Simulation summary

NiSi2 in Fm-3m, #225, random distribution of F on the Si sublattice, 5.8 defects per 100 lattice sites, i.e. 9% of the Si sublattice by r2SCAN on PBEsol geometries (remark: many defects may have changed form on relaxing; not fully relaxed) → approximate Ni share of the projected DOS at the Fermi level 67 %, approximate Si share of the projected DOS at the Fermi level 30 %, approximate F share of the projected DOS at the Fermi level 3 %
amorphous In-Zn oxide (In:Zn = 2:1), Zn atom (bonded to 4 O; 3.96 Å from the defect) at an O vacancy (charge +2; the missing O was bonded to 3 In; nearest metals In at 2.0 Å, In at 2.5 Å, In at 3.4 Å, In at 3.5 Å and In at 3.7 Å) by r2SCAN meta-GGA (remark: not checked against measurements; a learned potential made the glass; without the cell's charged background, about 0.2 eV higher per unit of positive charge; with the core hole its sign may differ) → initial-state ΔBE(Zn 1s) vs. the Zn mean in the defect-free film 0.20 eV, Zn 1s BE shift (initial state only, same atom, defective minus pristine) 0.21 eV
sinoite (Si2N2O), Mn_Si center, charge -2, spin 5/2, about C1 symmetry, nucleus: Si with 1 O at 1.64 Å and 3 N at 1.65 to 1.75 Å, 3.07 Å from the atom with the most spin by HSE06 hybrid DFT → Voronoi spin population of the atom 0.012 electrons, s-orbital spin population in the atom's PAW sphere 0.002 electrons, PAW-sphere p spin population of the atom 0.003 electrons, integrated d spin density inside the atomic PAW sphere 0.003 electrons
α-quartz SiO2(10-10) with 7.6 vicinal silanols per nm², reaction O-H* + SiH3(NiPr2) → O-SiH3* + HNiPr2 (first ligand exchange), 1.31 nm² cell by transition-state theory on ωB97M-V//r2SCAN+rVV10 (remark: r2SCAN+rVV10 missed its lab check on barriers; this method's largest rise lies between other states) → base-10 logarithm of the rate constant (s⁻¹) at 100 °C, with an intermediate as the initial state 11.4, base-10 logarithm of the rate constant (s⁻¹) at 200 °C, with an intermediate as the initial state 11.7, base-10 logarithm of the rate constant (s⁻¹) at 300 °C, with an intermediate as the initial state 11.9, base-10 logarithm of the rate constant (s⁻¹) at 400 °C, with an intermediate as the initial state 12.0
Mg_Zr in a-Ni50Zr50, averaged over the different sites by RPBE on r2SCAN geometries (remark: not checked against measurements; a learned potential made the glass; only 2 sites gave a value) → ΔE_sub, reference: bulk Mg, bulk Zr 0.31 eV
cubic Sc2O3, N_O–H_i, lowest-energy structure taken separately for each charge by DD-r2SCAN (remark: not checked against measurements) → relaxation volume of the defect with charge 0 3.3 Å^3, minimum dE_f/dε over defect orientations for biaxial tensile strain in the (001) plane, charge state 0 -57 meV/%, (dE_f/dε_∥)_max over orientations, (001) biaxial strain, tension positive, q = 0 -23 meV/%, strain derivative of the defect formation energy for uniaxial stress along [110] (tensile strain positive), charge state 0, minimum over defect orientations -41 meV/%, strain sensitivity of the defect formation energy under [110] uniaxial tensile stress, signed maximum over orientations (q = 0) 3 meV/%
a shorted capacitor of polar (Pca21) Hf0.5Zr0.5O2 (001) between RuAl(110) electrodes, 8 cation planes thick, ordered alloy, CsCl-type RuAl strained to fit the film, abrupt single-domain model, polarization counted from cubic fluorite, with 1/2 O removed for each outermost cation at its top interface, polarized toward the top interface by r2SCAN+rVV10 (remark: not checked against measurements; includes any change in the interface's reconstruction) → O extraction energy from the stoichiometric interface (μO from O2 at 0 K, no correction applied) 4.14 eV per O removed
reaction of HF with Hf(OH)3–OHf(OH)3 (model compound for HfO2) that cleaves the Hf–O linkage in aqueous solution, no additional explicit waters, 1 M etchant, path with the incoming group binding the metal first by LC-ωPBE-D3(BJ)/SMD//B3LYP-D4 (remark: this method missed its lab check; the change with temperature is unreliable; the metal has fewer neighbors than in many solids, so may react far more easily than its film; the metal may hold too few waters; ωB97M-V's barriers on metals are below measured ones; forms with a further bridge, which can be much lower, were left out) → log10 of the pseudo-first-order Eyring rate constant per bond in s⁻¹ at 80 °C and 1 mol/L etchant 3.2
amorphous HfO2 with 6.7 OH per nm², Cl atom (bonded to In; accepting an H bond from O; one of 2 alike) of intact adsorbed InCl3, coverage 0.84 per nm² by r2SCAN+rVV10 (remark: one small patch, and a learned potential made the glass) → bond distance R(Cl–In) 2.40 Å, r(H···A) as hydrogen-bond acceptor from O–H 2.10 Å, height along the surface normal, measured from the adsorbate-free slab's topmost heavy atom 0.9 Å
aqueous H2O2 oxidation, with HF participating, of the Ge–Si bond in a cluster mimicking SiGe (GeH2(OH)-SiH3), 3 extra explicit H2O, preassociated etchant at 1 mol/L, multistep oxidation by r2SCAN-D4/SMD//B3LYP-D4 (remark: this method missed its lab check; no saddle was found, so a constrained structure stands in for it) → Gibbs energy of activation Δ‡G for TS1 measured from the isolated reactants (formation of the Si-F bond, 25 °C) 71.4 kJ mol⁻¹
α-Al2O3 in R-3c, #167, N_O–Zn_Al, charge -1, spin 1/2, about C1 symmetry, nucleus: O with 3 Al at 1.81 to 1.91 Å and 1 Zn at 2.19 Å, 2.67 Å from the atom with the most spin by DD-PBE0 on HSE06 geometries → ¹⁷O Fermi contact term -10.4 MHz, ¹⁷O anisotropic HFCC A_aniso (A∥ = A_iso + 2A_aniso) -3.76 MHz, ¹⁷O NQCC 2.55 MHz, Voronoi spin population of the atom 0.020 electrons
hydroxylated monoclinic ZrO2(-111) surface (4.5 bridging OH/nm²), Al atom (bonded to O and 2 C, and to O of the surface) of intact adsorbed AlMe2(OiPr), 0.75 nm⁻² coverage by PBEsol ΔSCF on r2SCAN+rVV10 geometries (remark: not checked against measurements; a bond of the surface opens) → ΔEb(Al 2p3/2) relative to the Al site with bonds to O and 2 C in an isolated Me2Al(OiPr) molecule -1.65 eV